DFT-r2SCAN gives the (11-20) surface of V2CAs MAX phase (6.1 Å film) an average DOS within approximately ±0.2 eV of the Fermi level of 0.766 states/eV per atom. rev-vdW-DF2 predicts that PtTe (R-3m) has an average DOS within approximately ±0.2 eV of the Fermi level of 0.485 states/eV per atom and a Fermi-surface average of vF of 8.182 10⁵ m/s. DFT-PBE predicts that the (10-10) surface of V2WC3 (P-62c) (12.8 Å film) has an average DOS within approximately ±0.2 eV of the Fermi level of 0.706 states/eV per atom. DFT-r2SCAN gives ZrCuSiP (P4/nmm) an average DOS within approximately ±0.2 eV of the Fermi level of 0.150 states/eV per atom. PW91 gives the (100) surface of Co3Ag (I4/mmm) (5.5 Å film) an average DOS within approximately ±0.2 eV of the Fermi level of 1.520 states/eV per atom, a spin polarization near EF of -78.26 % and a largest single-site spin moment (m_max) of 1.910 μB. DFT-PBEsol predicts that the (0001) surface of dhcp aluminum (11.7 Å film) (remark: doubtful) has an average DOS within approximately ±0.2 eV of the Fermi level of 0.466 states/eV per atom. DFT (LDA) gives a (100) thin film of IrO2 (iridium dioxide) (about 11 Å thick) an average DOS within approximately ±0.2 eV of the Fermi level of 0.781 states/eV per atom. DFT (LDA) predicts that tetrataenite (NiFe) has an average DOS within approximately ±0.2 eV of the Fermi level of 0.750 states/eV per atom, a Fermi-surface average of vF of 3.946 10⁵ m/s, a spin polarization near EF of -15.73 % and a largest single-site spin moment (m_max) of 2.399 μB. Measurements on Fe0.5Ni0.5 (alloy, Fm-3m) find an ordered moment of 2.6 μB (for Fe, neutron diffraction and magnetometry). PW91 predicts that the (0001) surface of NbW4 (R-3m) (13.9 Å film) has an average DOS within approximately ±0.2 eV of the Fermi level of 0.754 states/eV per atom. DFT-PBEsol gives the (10-10) surface of AuCuSn2 (P-3m1) (14.7 Å film) (remark: doubtful) an average DOS within approximately ±0.2 eV of the Fermi level of 0.390 states/eV per atom. DFT-r2SCAN predicts that the (101) surface of BaMn2Sb2 (I4/mmm) (8.4 Å film) (remark: not the ground state) has an average DOS within approximately ±0.2 eV of the Fermi level of 0.405 states/eV per atom, a spin polarization near EF of -7.94 % and a largest single-site spin moment (m_max) of 3.511 μB. DFT-PBEsol gives the (10-10) surface of W2Mo (P-3m1) (11.6 Å film) an average DOS within approximately ±0.2 eV of the Fermi level of 0.665 states/eV per atom. vdW-DF-cx gives the (0001) surface of Ag (R-3m) (7.1 Å film) an average DOS within approximately ±0.2 eV of the Fermi level of 0.299 states/eV per atom. DFT-PBE predicts that the (11-20) surface of TiHfCN (R3m) (4.7 Å film) has an average DOS within approximately ±0.2 eV of the Fermi level of 0.345 states/eV per atom. DFT-PBEsol gives SiSn (R-3m) (remark: doubtful) an average DOS within approximately ±0.2 eV of the Fermi level of 0.245 states/eV per atom and a Fermi-surface average of vF of 4.702 10⁵ m/s. PW91 predicts that the (110) surface of fluorite-type platinum dialuminide (Fm-3m) (10.5 Å film) (remark: doubtful) has an average DOS within approximately ±0.2 eV of the Fermi level of 0.439 states/eV per atom.